N on C's site with added H near the interface of SiO2 on 4H-SiC(11-20) (Δz = 2.4 Å into 4H-SiC from interface 1) was studied in HSE06 hybrid DFT (remark: one site in one model; the passivant doesn't stay bonded at the defect; not checked against measurements), where its binding energy (positive if bound) relative to interstitial H 6.8 Å into the 4H-SiC (Fermi level at mid-gap of 4H-SiC) equals 2.84 eV and its binding energy (positive if bound) relative to interstitial H 6.8 Å into the 4H-SiC (Fermi level at the CBM of 4H-SiC) equals 0.80 eV.